{"formula": "ZnSiN2", "sg": "R3m", "case": "(11-20) surface, 4.6 Å film", "xc": "PBE", "ionisation energy [eV]": 5.54}